First-principles data

Within r2SCAN, alpha-cesium fluorosulfite (Pnma) is found to have a mean atomic volume of 21.1 Å³/atom. P4O6 (tetraphosphorus hexaoxide) (Fd-3m) was studied in r2SCAN+D4, where its net magnetization equals 0.00 Bohr magnetons per atom. Lu2NiCd (Fm-3m) was studied in PBE, where its volumetric mass density equals 10.11 g/cm3, its energy relative to competing phases equals 111 meV per atom, its cohesive energy equals 3.74 eV per atom and its density of states at the Fermi energy equals 0.62 per eV per atom. ThP2S6 (P42/m) was studied in r2SCAN+rVV10, where its mean atomic volume equals 26.2 Å³/atom. ZrNI (zirconium nitride iodide) (P21/m) was studied in r2SCAN+rVV10, where its mean atomic volume equals 23.8 Å³/atom. Within HSE06, ZnMoTeO6 (P21212) is found to have a calculated electronic band gap of 4.16 eV. Ca2Ni3 (P-3m1) was studied in r2SCAN, where its mean atomic volume equals 22.2 Å³/atom. BeCl2 (beryllium chloride) (I-43m) was studied in r2SCAN0, where its calculated Eg^dir equals 9.23 eV, its volumetric mass density equals 0.60 g/cm3 and its energy relative to competing phases equals 22 meV per atom. Experimentally, BeCl2 (orthorhombic, Ibam) has a density of 1.9 g/cm³.